DFT results

crystal; space group; method; average volume per atom [Å³ per atom]
Zn2(BO3)(OH); P21; DFT (r2SCAN); 11.8